{"compound": "transition state of the gas-phase ligand exchange CoCp2 + Al(CH3)3 → Co(CH3)Cp + Al(CH3)2Cp", "system": "multiplicity 2, step 1 of 2", "method": "ωB97X-D3(BJ)", "remark": "spin-contaminated", "Co-C internuclear distance for the bond broken in going from reactants to products [Å]": 2.11, "MBO(Co–C) for the bond broken during the reaction": 1.43, "Al-C internuclear distance for the bond broken in going from reactants to products [Å]": 1.99, "MBO(Al–C) for the bond broken during the reaction": 0.97, "Co-C internuclear distance for the bond formed in going from reactants to products [Å]": 2.80, "Co-C Mayer bond order (bond formed by the reaction)": 0.13}